Simulation summary

Within PBE0-D3(BJ)//ωB97X-D3(BJ), the gas-phase dissociative ionization e⁻ + Si(NH2)(NMe2)3 → Si(NH2)(NMe2)2 + NMe2⁺ + 2 e⁻ (remark: not checked against measurements; a ground state's spin is unsure; the ion is taken intact, though it has a lower isomer) is found to have a thermodynamic energy threshold E_thr at 0 K of 12.69 eV.